Computed values

Within r2SCAN + SOC, electrons as charge carriers in trigonal ordered CdSe0.5S0.5 (space group No. 156) is found to have a Seebeck coefficient at 600 K (doping 1e+18 per cm³) of -329 μV/K, a Seebeck coefficient at 600 K (doping 1e+19 per cm³) of -151 μV/K and a Seebeck coefficient at 600 K (doping 1e+20 per cm³) of -48 μV/K. orthorhombic MgNiPt2O6 (space group No. 65) (at T = 600 K) was studied in r2SCAN+U, where its frequency below which heat is carried in 100 nm grains (50%) equals 105 cm-1 and its frequency below which heat is carried in 100 nm grains (90%) equals 367 cm-1.